At the PBEsol on HSE06 geometries level, a Mg–vacancy defect pair (MgHf–VO) in hafnium oxide [Pca21, No. 29] (charge -1, spin 1/2, on the O site with 3 Hf at a mean 2.10 Å, about C1 symmetry, nucleus: Hf with 6 O at 2.01 to 2.23 Å, 3.56 Å from the atom with the most spin) (remark: hardly checked against measurements for such a metal; the electron may be partly the host's own; the orbital term is left out, and may be large; the isotropic part lacks core polarization) shows a Hf-177 isotropic HFCC of 103 MHz and a ¹⁷⁷Hf anisotropic hyperfine parameter b (A∥ = a + 2b) of 10.4 MHz.